Calculated properties

[HSE] NaCr(CO3)(SO4) [P21]: maximum absolute local magnetic moment on Cr (atomic-sphere integration) = 2.46 μB
[r²SCAN] BaLa5Ag6 [Cmmm]: Bader partial charge averaged over Ba sites = 1.08 e, Bader partial charge averaged over La sites = 1.33 e, Bader partial charge averaged over Ag sites = -1.29 e
[r²SCAN] GdIn [P4/mmm]: absorptive part ε_2 of the interband dielectric function averaged from 800 to 2500 nm = 26
[r²SCAN] AuSbO4 [C2/c]: V_zz(Sb) = -27.1 ×10²¹ V/m², electric field gradient asymmetry η at the antimony nucleus = 0.26, magnitude of C_Q(Sb) = 356 MHz, highest Sb NQR frequency = 106 MHz
[r2SCAN+rVV10] LaSb3Te6 [P21/m]: energy above the hull (EAH) = 33 meV/atom, cohesive energy E_c = 3.31 eV atom⁻¹, D_calc = 6.13 g/cm3, heat of formation with spin-orbit effects included = -0.537 eV atom⁻¹
[r²SCAN] BaCdP4O12 [P21/c]: CBM effective mass = 0.57 m0
[r2SCAN+rVV10] Ca8Bi5Te [I-4] (remark: metallic, and in good metals electrons carry most of the heat): bulk modulus divided by modulus of rigidity = 1.88, compressional wave velocity = 3.45 km s⁻¹, shear-wave speed c_s = 1.92 km s⁻¹, average speed of sound = 2.14 km s⁻¹, θ_D = 202 K, minimum lattice contribution to the thermal conductivity = 0.41 W m⁻¹ K⁻¹
[r²SCAN] TiNi5Sb [P4/mmm]: spectral extent of optical hyperbolicity = 0.00 eV, absorptive part ε_2 of the interband dielectric function averaged from 800 to 2500 nm = 52
[r2SCAN shifted to the HSE06 gap] LiAmF4 [I41/a]: long-wavelength index of refraction = 1.54, electronic dielectric constant = 2.36, RI at 589 nm = 1.55, birefringence Δn at long wavelengths = 0.021, birefringence at a wavelength of 589 nm = 0.022, ν_d = 85
[r2SCAN+rVV10 shifted to the HSE06 gap] RuHCl5 [C2/c]: index of refraction for b-polarized light (589 nm) = 2.60, refractive index at 15° from [001] at a wavelength of 589 nm = 2.64, n (λ = 589 nm, E at 37° to a) = 3.17
[r²SCAN] V2O2(CN2) [P-3m1]: magnetic moment at the V site = 1.55 μB
[r²SCAN] NaYTe4O10 [P42/nbc]: V_zz(Te) = -51.6 ×10²¹ V/m², electric field gradient asymmetry η at the tellurium nucleus = 0.64
[r²SCAN] Na3Sc3GeO8 [R-3m]: in-plane (ab) electron effective mass = 0.44 m0, electron effective mass m_e* along the c direction = 1.4 m0
[r²SCAN] BaMg9In3 [C2/m]: stiffness coefficient c44 = 35.7 GPa, stiffness coefficient c55 = 23.2 GPa, stiffness coefficient c66 = 21.4 GPa, stiffness coefficient c15 = -0.5 GPa, stiffness coefficient c25 = -2.1 GPa, stiffness coefficient c35 = 1.7 GPa
[r²SCAN] Ag7Au2In2Sn [Imm2]: CIE 1976 lightness = 84, CIELAB a* (+ red, − green) = 4, colour coordinate b* = 2, C* value in CIELAB color space = 5
[r2SCAN+rVV10] TbAgTe2 [P-421m]: V_zz(Ag) = 4.31 ×10²¹ V/m², electric field gradient asymmetry η at the silver nucleus = 0.00, V_zz(Te) = 13.3 ×10²¹ V/m², electric field gradient asymmetry η at the tellurium nucleus = 0.88